DFT (PBEsol) run on Cu2ZnSnSe4 (I-42m), Au substituting for Cu, 1 in 8 finished: substitution energy = 0.72 eV
DFT (r2SCAN) run on triclinic Ni4Pt7(100) slab (P-1, #2), 13.6 Å thin film finished: density of states within about 0.2 eV of the Fermi level = 0.814 states/eV per atom, spin polarisation near the Fermi level = -40.71 %, largest spin moment on one atom = 1.148 μB
DFT (r2SCAN) run on cubic AlCr3 (Pm-3n, #223), aluminum-site lead (Pb_{Al}), 1/8 substitution finished: substitution energy = 3.04 eV
DFT (r2SCAN) run on monoclinic ReMoS4 (Pc, #7), free-standing 2D crystal, 1-layer slab finished: density of states within about 0.2 eV of the Fermi level = 0.567 states/eV per atom
PET-OMAD-S (machine-learned potential) run on tetragonal AlZn2Sc2 (P4/mbm, #127) finished: bulk modulus = 80 GPa
DFT (r2SCAN) run on Zr2MoSi6 (C222) finished: computed band gap = 0.00 eV
TM run on monoclinic Sn2Ge3S2Se3(010) slab (Cm, #8), 4.0 Å thin film finished: electron affinity = 3.77 eV
r2SCAN+D3(BJ) run on HHgOF (P212121), Sb substituting for Hg, 1 in 8 finished: computed widest gap near the Fermi level = 1.698 eV, computed gap between filled and empty levels = 0.000 eV
r2SCAN+SOC run on Ba7BiSb2O2 (I4/mmm), neutral Ba vacancy (site 2 of 3), 24-atom cell finished: density of states within about 0.4 eV of the Fermi level = 0.019 states/eV per atom
PET-MAD-S 1.6 (machine-learned potential) run on tetragonal Sn3CdSe4(110) slab (P4/mmm, #123), 5.9 Å thin film finished: surface energy = 0.16 J/m²
SOGGA run on rhombohedral Cu3NiCo(11-20) slab (R3m, #160), 5.0 Å thin film finished: density of states within about 0.2 eV of the Fermi level = 0.999 states/eV per atom, spin polarisation near the Fermi level = -54.43 %, largest spin moment on one atom = 1.867 μB
r2SCAN+SOC run on rhombohedral Ag2LaCa2Ge2(11-20) slab (R-3m, #166), 6.8 Å thin film finished: density of states within about 0.2 eV of the Fermi level = 0.470 states/eV per atom